DFT results

amorphous GeSiSbS (atomic ratio Ge:Si:Sb:S = 50:11:9:30) | r²SCAN+rVV10 (remark: a learned potential made the glass) | density: 4.048 g/cm³ | Young's modulus: 46.0 GPa | mean coordination: 3.32 | mean bond length: 2.422 Å | formation energy: -0.0944 eV/atom
amorphous Ta–Bi–Zn–Al–O (19.1 at.% Ta, 8.2 at.% Bi, 3 at.% Zn, 2.6 at.% Al and 67.1 at.% O) | r²SCAN+rVV10 (remark: a learned potential made the glass) | density: 7.739 g/cm³ | Young's modulus: 89.8 GPa | mean coordination of the cations: 5.58 | mean bond length: 2.064 Å | formation energy: -2.63 eV/atom
amorphous Ta–Al–La–Si–O (14.9 at.% Ta, 7.3 at.% Al, 6.6 at.% La, 4.3 at.% Si and 66.8 at.% O) | a learned potential | density: 5.876 g/cm³ | number density: 70.63 atoms/nm³ | mean coordination of the cations: 5.572
amorphous Si–La–Zr–O (17.8 at.% Si, 13.9 at.% La, 3.9 at.% Zr and 64.3 at.% O) | r²SCAN+rVV10 (remark: a learned potential made the glass) | density: 4.449 g/cm³ | Young's modulus: 74.6 GPa | mean coordination of the cations: 5.53 | mean bond length: 2.146 Å | formation energy: -3.40 eV/atom
amorphous WCoB (atomic ratio W:Co:B = 58:5:37) | r2SCAN meta-GGA (remark: a learned potential made the glass) | density: 15.59 g/cm³ | mean coordination: 11.5 | mean bond length: 2.581 Å | formation energy: 0.0422 eV/atom
amorphous TaAuSi (atomic ratio Ta:Au:Si = 52:38:10) | r2SCAN meta-GGA (remark: a learned potential made the glass) | density: 16.05 g/cm³ | mean coordination: 11.9 | mean bond length: 2.900 Å | formation energy: -0.0200 eV/atom
amorphous ZrWN (atomic ratio Zr:W:N = 50:22:28) | r2SCAN meta-GGA (remark: a learned potential made the glass) | density: 9.064 g/cm³ | mean coordination: 10.6 | mean bond length: 2.851 Å | formation energy: -0.708 eV/atom
amorphous Ta–Nb–Zr–O (16.8 at.% Ta, 9.6 at.% Nb, 2.6 at.% Zr and 71.1 at.% O) | r²SCAN+rVV10 (remark: a learned potential made the glass) | density: 6.389 g/cm³ | Young's modulus: 80.5 GPa | mean coordination of the cations: 5.69 | mean bond length: 1.978 Å | formation energy: -3.01 eV/atom
amorphous B–Y–O (27.2 at.% B, 12.8 at.% Y and 60 at.% O) | r²SCAN+rVV10 (remark: a learned potential made the glass) | density: 3.434 g/cm³ | Young's modulus: 82.3 GPa | mean coordination of the cations: 4.45 | mean bond length: 1.880 Å | formation energy: -3.02 eV/atom
amorphous Si–B–Mg–Al–O (18.8 at.% Si, 8.3 at.% B, 6.8 at.% Mg, 3.8 at.% Al and 62.4 at.% O) | r²SCAN+rVV10 (remark: a learned potential made the glass) | density: 2.399 g/cm³ | mean coordination of the cations: 3.95 | mean bond length: 1.688 Å | formation energy: -2.88 eV/atom
amorphous La–Sc–Lu–O (20.4 at.% La, 14 at.% Sc, 5.6 at.% Lu and 60 at.% O) | r²SCAN+rVV10 (remark: a learned potential made the glass) | density: 5.905 g/cm³ | Young's modulus: 100 GPa | mean coordination of the cations: 6.09 | mean bond length: 2.313 Å | formation energy: -3.71 eV/atom
amorphous MoWTiB (atomic ratio Mo:W:Ti:B = 34:16:10:40) | r2SCAN meta-GGA (remark: a learned potential made the glass) | density: 9.773 g/cm³ | mean bond length: 2.570 Å | formation energy: -0.133 eV/atom
amorphous Cu$_{3}$La | r2SCAN meta-GGA (remark: a learned potential made the glass) | density: 7.609 g/cm³ | mean coordination: 11.4 | mean bond length: 2.879 Å | formation energy: -0.0909 eV/atom
amorphous Si–O–N (38.3 at.% Si, 32.1 at.% O and 29.6 at.% N) | r²SCAN+rVV10 (remark: a learned potential made the glass) | density: 2.768 g/cm³ | Young's modulus: 161 GPa | mean coordination of the cations: 4.01 | mean bond length: 1.691 Å | formation energy: -1.93 eV/atom
amorphous Al60Ta40 oxide | r²SCAN+rVV10 (remark: a learned potential made the glass) | density: 5.397 g/cm³ | Young's modulus: 110 GPa | mean coordination of the cations: 4.88 | mean bond length: 1.872 Å | formation energy: -3.12 eV/atom
amorphous La–Nb–O (21.1 at.% La, 13.5 at.% Nb and 65.4 at.% O) | r²SCAN+rVV10 (remark: a learned potential made the glass) | density: 5.679 g/cm³ | Young's modulus: 74.1 GPa | mean coordination of the cations: 6.54 | mean bond length: 2.322 Å | formation energy: -3.44 eV/atom
amorphous Hf–Si–O–N (32.7 at.% Hf, 5.8 at.% Si, 30.8 at.% O and 30.8 at.% N) | r²SCAN+rVV10 (remark: a learned potential made the glass) | density: 9.199 g/cm³ | Young's modulus: 161 GPa | mean coordination of the cations: 5.62 | mean bond length: 2.092 Å | formation energy: -2.59 eV/atom
amorphous Fe38B28Co27Ta7 | r2SCAN meta-GGA (remark: a learned potential made the glass) | density: 8.684 g/cm³ | mean coordination: 12.0 | mean bond length: 2.430 Å | formation energy: -0.0504 eV/atom
amorphous GePTeSe (atomic ratio Ge:P:Te:Se = 15:10:35:40) | r²SCAN+rVV10 (remark: a learned potential made the glass) | density: 4.640 g/cm³ | Young's modulus: 16.6 GPa | mean coordination: 2.45 | mean bond length: 2.490 Å | formation energy: -0.0206 eV/atom
amorphous La–Nb–Hf–Bi–O (18 at.% La, 6.8 at.% Nb, 6.1 at.% Hf, 5 at.% Bi and 64 at.% O) | r²SCAN+rVV10 (remark: a learned potential made the glass) | density: 6.825 g/cm³ | Young's modulus: 84.3 GPa | mean coordination of the cations: 6.37 | mean bond length: 2.314 Å | formation energy: -3.30 eV/atom
amorphous GeSbSe (atomic ratio Ge:Sb:Se = 20:12:68) | r²SCAN+rVV10 (remark: a learned potential made the glass) | density: 4.457 g/cm³ | Young's modulus: 15.7 GPa | mean coordination: 2.55 | mean bond length: 2.450 Å | formation energy: -0.177 eV/atom
amorphous Ti–Bi–O (23.6 at.% Ti, 11.6 at.% Bi and 64.7 at.% O) | r²SCAN+rVV10 (remark: a learned potential made the glass) | density: 5.913 g/cm³ | Young's modulus: 91.5 GPa | mean coordination of the cations: 5.71 | mean bond length: 2.081 Å | formation energy: -2.75 eV/atom
amorphous Al–Si–O–N (20.4 at.% Al, 20.4 at.% Si, 34.9 at.% O and 24.3 at.% N) | r²SCAN+rVV10 (remark: a learned potential made the glass) | density: 2.986 g/cm³ | Young's modulus: 172 GPa | mean coordination of the cations: 4.18 | mean bond length: 1.771 Å | formation energy: -2.24 eV/atom
amorphous In73Zn21Sn6 oxide | r²SCAN+rVV10 (remark: a learned potential made the glass) | density: 6.641 g/cm³ | Young's modulus: 104 GPa | mean coordination of the cations: 5.32 | mean bond length: 2.126 Å | formation energy: -1.73 eV/atom
amorphous Si57La30Mg13 oxynitride with 55% N | r²SCAN+rVV10 (remark: a learned potential made the glass) | density: 4.313 g/cm³ | Young's modulus: 117 GPa | mean coordination of the cations: 4.95 | mean bond length: 2.119 Å | formation energy: -2.18 eV/atom
amorphous Zr–Bi–Ti–O (17.5 at.% Zr, 9.4 at.% Bi, 8 at.% Ti and 65.1 at.% O) | r²SCAN+rVV10 (remark: a learned potential made the glass) | density: 6.224 g/cm³ | Young's modulus: 104 GPa | mean coordination of the cations: 6.09 | mean bond length: 2.147 Å | formation energy: -3.02 eV/atom
amorphous Si–Y–O–N (33.8 at.% Si, 6.9 at.% Y, 21.9 at.% O and 37.4 at.% N) | r²SCAN+rVV10 (remark: a learned potential made the glass) | density: 3.320 g/cm³ | Young's modulus: 169 GPa | mean coordination of the cations: 4.41 | mean bond length: 1.882 Å | formation energy: -1.88 eV/atom
amorphous CoFeHf (atomic ratio Co:Fe:Hf = 61:27:12) | r2SCAN meta-GGA (remark: a learned potential made the glass) | density: 9.711 g/cm³ | mean coordination: 12.7 | mean bond length: 2.609 Å | formation energy: -0.0219 eV/atom
amorphous Zn79Ga16Hf5 oxide | r²SCAN+rVV10 (remark: a learned potential made the glass) | density: 5.731 g/cm³ | Young's modulus: 95.6 GPa | mean coordination of the cations: 4.25 | mean bond length: 1.968 Å | formation energy: -1.77 eV/atom
amorphous ZrCuAl (atomic ratio Zr:Cu:Al = 65:25:10) | r2SCAN meta-GGA (remark: a learned potential made the glass) | density: 6.588 g/cm³ | mean coordination: 12.1 | mean bond length: 3.022 Å | formation energy: -0.0714 eV/atom
amorphous Si54La35Mg11 oxide | r²SCAN+rVV10 (remark: a learned potential made the glass) | density: 4.129 g/cm³ | Young's modulus: 72.7 GPa | mean coordination of the cations: 5.23 | mean bond length: 2.103 Å | formation energy: -3.30 eV/atom
amorphous TiAlCuMg (atomic ratio Ti:Al:Cu:Mg = 55:26:12:7) | r2SCAN meta-GGA (remark: a learned potential made the glass) | density: 4.308 g/cm³ | mean coordination: 12.2 | mean bond length: 2.846 Å | formation energy: -0.0924 eV/atom